First-principles data

At the r2SCAN+rVV10 level, perovskite SrTiO3:La,Sc (4 La_Sr + 4 Sc_Ti per 8 f.u.) (single quasi-random supercell, zero stress) (remark: not checked against measurements) shows an energy of formation from the perovskites, 0.5 SrTiO3 + 0.5 LaScO3 of 67.5 meV per formula unit.

At the r2SCAN+rVV10 level, a (110) superlattice of perovskite SrTiO3 and LaScO3 (1 and 1 cation planes in turn, stress-free) (remark: not checked against measurements) shows an energy of formation from the perovskites, 0.5 SrTiO3 + 0.5 LaScO3 of 36.2 meV per formula unit.